Computed values

| crystal | symmetry | case | functional | remark | result |
|---|---|---|---|---|---|
| CsYSnCl6 | P312 | - | HSE | doubtful: it includes the strain energy of another functional's geometry | formation enthalpy -1.98 eV per atom |
| In2TeSe | R-3m | (11-20) surface, 8.5 Å film | HSE | doubtful | work function φ 4.31 eV |
| Ni8In2Bi | P4/mmm | neutral point defect Va(Ni) (site 3 of 3), 44-atom cell, from the pure elements | r²SCAN | - | formation energy 0.35 eV |
| NiAsS | Pca2_1 | (010) surface plane, 5.6 Å film | r2SCAN+rVV10 | - | N(E) within ~0.2 eV of EF 0.837 states/eV per atom |